- Sc2CdS4 (No. 227): r2SCAN+rVV10 E_form -1.83 eV atom⁻¹
- Ni3Pr2Ge5 (No. 72): DFT (PBEsol) E_form -0.72 eV atom⁻¹
- CuGa5Se8 (C2): r2SCAN+rVV10 E_form -0.66 eV atom⁻¹
- In2AgSbTe2 (No. 8): hybrid DFT (HSE06) E_form -0.33 eV atom⁻¹
- Sn3KAs3 (No. 62): r2SCAN+rVV10 E_form -0.32 eV atom⁻¹
- NbBa3As3O (No. 62): hybrid DFT (HSE06) E_form -1.59 eV atom⁻¹
- TlSc4S2 (No. 63): DFT (r2SCAN) E_form -1.39 eV atom⁻¹
- AlKTe2 (No. 140): DFT (r2SCAN) E_form -0.96 eV atom⁻¹
- Ga9Pd2Lu3 (No. 71): DFT (PBEsol) E_form -0.64 eV atom⁻¹
- L21 InZrAu2: r2SCAN+rVV10 E_form -0.53 eV atom⁻¹
- LaZrPd6 (P4/mmm): DFT (r2SCAN) E_form -0.83 eV atom⁻¹
- TiHf4N6 (No. 63): DFT (r2SCAN) E_form -1.79 eV atom⁻¹
- NiGeO3 (No. 148): hybrid DFT (HSE06) E_form -1.63 eV atom⁻¹
- MgCa4N (No. 63): r2SCAN+rVV10 E_form -0.47 eV atom⁻¹
- MgCsBr3 (No. 194): r2SCAN+rVV10 E_form -1.91 eV atom⁻¹
- ScCsP2S7 (No. 5): HSEsol E_form -0.99 eV atom⁻¹